We ran Boltzmann equation in r²SCAN+rVV10 on cubic Cs7LiPb8 in Pa-3, No. 205 (temperature: 300) and found that its mean lattice thermal conductivity in r2SCAN with dispersion forces at 300 K is 0.12 W/(m K), its lattice thermal conductivity in its worst direction at 300 K by the Boltzmann equation in r2SCAN is 0.12 W/(m K), its ratio of the best direction's lattice thermal conductivity to the worst's at 300 K by the Boltzmann equation in r2SCAN is 1.00, its mean width of the phonons, as a share of their frequency, at 300 K by the Boltzmann equation in r2SCAN is 6.90 % and its share of the lattice thermal conductivity that is tunnelling between modes at 300 K by the Boltzmann equation in r2SCAN is 56.22 %.

We ran Boltzmann equation in r²SCAN+rVV10 on tetragonal TlInSe2 in I4/mcm (temperature: 300) and found that its mean lattice thermal conductivity in r2SCAN with dispersion forces at 300 K is 0.75 W/(m K), its lattice thermal conductivity in its worst direction at 300 K by the Boltzmann equation in r2SCAN is 0.38 W/(m K), its ratio of the best direction's lattice thermal conductivity to the worst's at 300 K by the Boltzmann equation in r2SCAN is 3.96, its mean width of the phonons, as a share of their frequency, at 300 K by the Boltzmann equation in r2SCAN is 6.10 % and its share of the lattice thermal conductivity that is tunnelling between modes at 300 K by the Boltzmann equation in r2SCAN is 12.00 %.

We ran Boltzmann equation in r²SCAN+D4 on 3R-MoS2 in R3m (temperature: 300) and found that its mean lattice thermal conductivity in r2SCAN with dispersion forces at 300 K is 68.0 W/(m K), its lattice thermal conductivity in its worst direction at 300 K by the Boltzmann equation in r2SCAN is 2.65 W/(m K), its ratio of the best direction's lattice thermal conductivity to the worst's at 300 K by the Boltzmann equation in r2SCAN is 38.32, its mean width of the phonons, as a share of their frequency, at 300 K by the Boltzmann equation in r2SCAN is 0.20 % and its share of the lattice thermal conductivity that is tunnelling between modes at 300 K by the Boltzmann equation in r2SCAN is 0.04 %. As measured, MoS2 (P63/mmc) has a thermal conductivity of 50 W/(m K) (multilayer, approximate).

We ran Boltzmann equation in r²SCAN+rVV10 on tetragonal BaSe4SnTl2 in P-42_1c, No. 114 (temperature: 300) and found that its mean lattice thermal conductivity in r2SCAN with dispersion forces at 300 K is 0.29 W/(m K), its lattice thermal conductivity in its worst direction at 300 K by the Boltzmann equation in r2SCAN is 0.29 W/(m K), its ratio of the best direction's lattice thermal conductivity to the worst's at 300 K by the Boltzmann equation in r2SCAN is 1.03, its mean width of the phonons, as a share of their frequency, at 300 K by the Boltzmann equation in r2SCAN is 7.94 % and its share of the lattice thermal conductivity that is tunnelling between modes at 300 K by the Boltzmann equation in r2SCAN is 48.01 %.